Task: estimate the MACE-MPA-0 (machine-learned potential) result for Hf₃N₂ [No. 160] (-0.75% (0001) biaxial strain).
Answer: elastic strain energy 2.107 meV atom⁻¹ and average in-plane stress (σxx + σyy)/2 (tensile > 0) -3.285 GPa

Task: estimate the PBE result for PbZrO₃ [No. 38] (+1.5% (100) biaxial strain).
Answer: elastic strain energy 4.241 meV atom⁻¹ and average in-plane stress (σxx + σyy)/2 (tensile > 0) 2.870 GPa

Task: estimate the PBEsol result for PdNiIn₃ [No. 156] (uniaxial strain ε = -0.75% along [0001]) (remark: doubtful).
Answer: elastic strain energy 0.668 meV atom⁻¹

Q: What does PET-OMat-S (machine-learned potential) give for a 2D sheet of NiFePBr (uniaxial ΔL/L0 = +1.6% along the in-plane direction orthogonal to a shortest lattice vector)?
A: The elastic strain energy is 1.019 meV atom⁻¹ and the in-plane uniaxial stress (+ tensile, − compressive) is 0.651 N/m.